Simulation summary

Q: What does PW6B95-D3(BJ)//ωB97X-D3(BJ) give for the entrance-channel complex of the gas-phase BBr3 + CH3OH → BBr2OCH3 + HBr protolysis (singlet state) (remark: not checked against measurements)?
A: The enthalpy at 298 K relative to the separated reactants is -50.9 kJ/mol.

Q: What does PBE0-D3(BJ)//ωB97X-D3(BJ) give for the product complex of the gas-phase ligand exchange SiHCl3 + AlI3 → SiCl3I + AlHI2 (singlet) (remark: not checked against measurements)?
A: The enthalpy at 298 K relative to the separated reactants is 71.9 kJ/mol.

Q: What does PBE0-D3(BJ)//ωB97X-D3(BJ) give for the post-reactive complex for SiHCl3 + AlH(CH3)2 → SiH2Cl2 + Al(CH3)2Cl (ligand exchange, gas phase) (singlet state) (remark: not checked against measurements)?
A: The enthalpy at 298 K relative to the separated reactants is -111.7 kJ/mol.

Q: What does r2SCAN-D4//ωB97X-D3(BJ) give for the reactant complex of the gas-phase reaction Si(OCH3)3(CH2CH2CH3) + Si(OH)3(Si(OH)3) → Si(OCH3)2(Si(OH)3)(CH2CH2CH3) + Si(OH)3(OCH3) (singlet; second reactant: a molecular model of an oxygen vacancy, which is an Si-Si bond; surface modeled: silica) (remark: not checked against measurements)?
A: The enthalpy at 298 K relative to the separated reactants is -53.3 kJ/mol.

Q: What does PBE0-D3(BJ)//ωB97X-D3(BJ) give for the reactant complex of the gas-phase oxidative addition MoBr4 + SiH4 → MoH(SiH3)Br4 (triplet) (remark: not checked against measurements)?
A: The enthalpy at 298 K relative to the separated reactants is -9.7 kJ/mol.

Task: estimate the r2SCAN-D4//ωB97X-D3(BJ) result for an intermediate of the gas-phase ligand exchange CuCl + AlH3 → CuH + AlH2Cl (singlet, with both the old and the new bonds, off the path) (remark: not checked against measurements).
Answer: enthalpy at 298 K relative to the separated reactants -199.0 kJ/mol

Task: estimate the ωB97M-V//ωB97X-D3(BJ) result for the reactant complex of the gas-phase reaction Ru(chd)(CO)2 + Si(OH)3(Si(OH)3) → Ru(Si(OH)3)2(chd)(CO)2 (singlet; second reactant: a molecular model of an oxygen vacancy, which is an Si-Si bond; surface modeled: silica; chd: 1,3-cyclohexadiene) (remark: not checked against measurements).
Answer: enthalpy at 298 K relative to the separated reactants -75.7 kJ/mol

Q: What does r2SCAN-D4//ωB97X-D3(BJ) give for the product complex of the gas-phase ligand exchange Pt(acac)2 + Al(CH3)3 → Pt(acac)(CH3) + Al(acac)(CH3)2 (singlet; acac: acetylacetonate) (remark: not checked against measurements)?
A: The enthalpy at 298 K relative to the separated reactants is -298.4 kJ/mol.

Task: estimate the ωB97M-V//ωB97X-D3(BJ) (ωB97X-V for some structures) result for the reactant complex of the gas-phase oxidative addition Ni(PF3)3 + SiH2Cl2 → NiH(SiHCl2)(PF3)3 (singlet) (remark: not checked against measurements).
Answer: enthalpy at 298 K relative to the separated reactants -45.3 kJ/mol

Q: What does PW6B95-D3(BJ)//ωB97X-D3(BJ) give for the reactant complex of the gas-phase oxidative addition RhCp + HI → RhHCpI (total spin 1) (remark: not checked against measurements)?
A: The enthalpy at 298 K relative to the separated reactants is -76.4 kJ/mol.

Q: What does PW6B95-D3(BJ)//ωB97X-D3(BJ) give for the reactant complex of the gas-phase protolysis MoCl4 + (CH3)3CNH2 → Mo((CH3)3CNH)Cl3 + HCl (triplet) (remark: not checked against measurements)?
A: The enthalpy at 298 K relative to the separated reactants is -104.3 kJ/mol.

Q: What does PBE0-D3(BJ)//ωB97X-D3(BJ) give for the pre-reaction complex in the gas-phase reaction of HfI4 with cyclo[OSiH2OSiH2OSiH2] to give Hf(OSiH2OSiH2OSiH2I)I3 (singlet; second reactant: a molecular model of a siloxane ring of three Si; surface modeled: silica) (remark: not checked against measurements)?
A: The enthalpy at 298 K relative to the separated reactants is -33.4 kJ/mol.